DFT results

## Sr2TiMoO6 [C2/m], (110) surface, ending in O over SrO, from the bulk band edges
r2SCAN+U results
VBM depth below vacuum: 3.65 eV

## monoclinic LaSc₃(BO₃)₄ [C2/c], (001) face, 2 O termination above Sc, from the bulk band edges
r²SCAN results
VBM depth below vacuum: 7.10 eV

## Bi2MnSe4 [C2/m], (31-2) surface, ending in Se over Bi, from the bulk band edges
HSE results
VBM depth below vacuum: 5.13 eV

## BaCuF₄ [Cmc2₁], (010) face, F termination above F and Ba, from the bulk band edges
r²SCAN results
VBM depth below vacuum: 6.15 eV

## orthorhombic perovskite CsCaI₃, (010) face, I termination above Ca, from the bulk band edges
HSE results
VBM depth below vacuum: 6.78 eV

## La₃WO₇ [P2₁/m], (001) face, half a plane of O termination above O, from the bulk band edges
r2SCAN+U results
VBM depth below vacuum: 3.83 eV

## MgGe₂O₅ [C2/c], (100) face, O termination above O and MgGe₂O, from the bulk band edges
r²SCAN results
VBM depth below vacuum: 7.53 eV

## Cs₃W₂Cl₉ [P6₃/mmc], (101̄0) face, half a plane of CsCl termination above 2 Cl, CsW, Cl, 2 Cl, Cl, CsW, 2 Cl, CsCl and 2 Cl, from the bulk band edges
r2SCAN+U+rVV10 results
VBM depth below vacuum: 5.58 eV

## YCo(CN)6 [P63/mmc], (11-20) surface, ending in 2 C over 2 N and YCoC2N2, from the bulk band edges
r²SCAN results
VBM depth below vacuum: 6.66 eV

## CaLa₂Se₄ [I4̄2d], (100) face, half a plane of Ca termination above 2 Se, from the bulk band edges
HSE results
VBM depth below vacuum: 4.94 eV

## Ba3HfSn2O9 [P-3m1], (01-12) surface, ending in half a plane of O over BaSnO, 2 O and BaHfO, from the bulk band edges
HSE results
VBM depth below vacuum: 6.72 eV

## zinc-blende MgTe, (100) face, half a plane of Mg termination above Te, from the bulk band edges
r2SCAN+rVV10 results
VBM depth below vacuum: 7.23 eV

## ThRhSb [F4̄3m], (110) face, ThRhSb termination above ThRhSb, from the bulk band edges
r2SCAN+rVV10 results
VBM depth below vacuum: 3.87 eV

## Tutton salt Rb₂Mn(SO₄)₂·6H₂O, (001) face, H (out of OH₂) termination above half a plane of H, OH (out of OH₂) and 2 O, from the bulk band edges
r2SCAN+U results
VBM depth below vacuum: 5.43 eV

## Ge3Si13 [P1], (12-1) surface, ending in GeSi7 over Ge2Si6, from the bulk band edges
HSE results
VBM depth below vacuum: 5.24 eV

## CsMgH3 [R-3m], (10-11) surface, ending in CsH over Cs, from the bulk band edges
HSE results
VBM depth below vacuum: 3.84 eV

## ScRhZn₄ [F4̄3m], (111) face, 3 Zn termination above Rh, from the bulk band edges
HSE results
VBM depth below vacuum: 3.92 eV

## BaSn₂S₄ [Pnma], (101) face, half a plane of Sn termination above 2 S, from the bulk band edges
HSE results
VBM depth below vacuum: 5.09 eV

## Ba2TaO3N [Cmcm], (011) surface, ending in Ba2TaO3N over Ba2TaO3N, from the bulk band edges
HSE results
VBM depth below vacuum: 3.66 eV

## andalusite (Al₂SiO₅), (010) face, AlO₂ (out of AlO₄) termination above half a plane of Si, 2 O (out of AlO₄) and O, from the bulk band edges
r²SCAN results
VBM depth below vacuum: 7.37 eV

## B1 BaTe, (100) face, BaTe termination above BaTe, from the bulk band edges
r2SCAN+rVV10 results
VBM depth below vacuum: 4.58 eV
measured: BaTe (cubic, Fm-3m): ionisation energy 4.8 eV (298 K, photoelectric threshold)

## In₄Te₃ [Pnnm], (010) face, Te termination above In, In and Te, from the bulk band edges
HSE results
VBM depth below vacuum: 4.54 eV

## half-Heusler HfRhSb, (111) face, Sb termination above Rh, from the bulk band edges
HSE results
VBM depth below vacuum: 4.91 eV

## HgP2 [P63/mmc], (0001) surface, ending in Hg over P, from the bulk band edges
HSE results
VBM depth below vacuum: 4.52 eV

## KPrS₂ [R3̄m], (101̄1) face, half a plane of K termination above S, from the bulk band edges
HSE results
remark: 4f levels left out
VBM depth below vacuum: 5.23 eV

## thortveitite-type Mn2P2O7 [C2/m], (11-1) surface, ending in half a plane of O over O and Mn, from the bulk band edges
r2SCAN+U results
VBM depth below vacuum: 6.74 eV

## C6H2Cl3OTl [C2/c], (20-1) surface, ending in Cl over TlHOCl, from the bulk band edges
HSE results
VBM depth below vacuum: 5.41 eV

## Ba₂GeO₄ [P2₁/c], (010) face, half a plane of Ba₂O₂ termination above Ba, 2 O, GeO, GeO, 2 O, Ba and Ba₂O₂, from the bulk band edges
HSE results
VBM depth below vacuum: 5.30 eV

## stannite Cu2CdSiTe4 [I-42m], (110) surface, ending in CdSiTe2 over Te, from the bulk band edges
HSE results
VBM depth below vacuum: 5.22 eV

## Sr₂MnTeO₆ [I4/m], (121) face, half a plane of Te termination above SrO, from the bulk band edges
r2SCAN+U results
VBM depth below vacuum: 3.74 eV

## Gd₂Ti₂O₇ [Cmc2₁], (010) face, O termination above Gd, from the bulk band edges
r²SCAN results
VBM depth below vacuum: 6.82 eV

## LiBa2ReN4 [P21/m], (10-1) surface, ending in Ba over Li, from the bulk band edges
r²SCAN results
VBM depth below vacuum: 2.81 eV